Computed values

PBEsol run on Co5Cu3 (Fmm2), -1.5% biaxial strain in the (010) plane finished: DOS within ~0.2 eV of EF = 0.964 states/eV per atom, spin polarization near the Fermi level = -66.63 %, highest spin moment of any atom = 1.557 Bohr magnetons, avg. in-plane stress (+ = tension) = -6.684 GPa
rVV10 run on Sb (Im-3m) finished: DOS within ~0.2 eV of EF = 0.674 states/eV per atom, mean magnitude of the group velocity on the Fermi surface = 13.25 10⁵ m/s, Voigt–Reuss–Hill shear modulus = 14.93 GPa, E_Hill = 41.00 GPa, Hill-averaged Poisson ratio = 0.373, aggregate compressional wave velocity VP = 3.221 km/s; vs measured: Sb (R-3m): Young's modulus = 77.9 GPa (298 K), Poisson's ratio = 0.251, longitudinal speed of sound = 3.14 km/s (298 K); Sb (trigonal, R-3m): shear modulus = 20 GPa
PBEsol run on CoAgB₂ (Amm2) finished: DOS within ~0.2 eV of EF = 0.406 states/eV per atom, mean magnitude of the group velocity on the Fermi surface = 2.942 10⁵ m/s
PBE run on Pt₂Ni₂GeSi₃ (Pm), +1.6% equibiaxial strain in (001), other strain components zero finished: DOS within ~0.2 eV of EF = 0.316 states/eV per atom